Calculated properties

Crystal; Symmetry; Case; Method; Remark; Calculated minimum direct energy gap [eV]
monoclinic NbScMg2O6; #12; -; r²SCAN+D3(BJ); -; 3.056
rhombohedral CoI3; #148; at 1.5 GPa; r²SCAN+rVV10; -; 1.041
CsO3Cl; R3m; -; DFT (PBEsol); -; 5.231
trigonal Ga3Sr3Ge2SbO14; #150; +3% biaxial strain in the (0001) plane, other dimensions held; evGW@r²SCAN; -; 5.990
orthorhombic ordered In0.5Ga0.5P0.25As0.75; #25; -; DFT (PBEsol); doubtful: the gap is so narrow that the bands may be crossed or inverted; 0.036
monoclinic TiZr2SSe5; #8; at 2 GPa; HSE06+D3(BJ); -; 0.562
SO2Cl2; Fdd2; at 2 GPa; SOGGA; -; 3.883
hexagonal MoMgN2; #194; +3% biaxial strain in the (10-10) plane; DD-r²SCANH; -; 2.112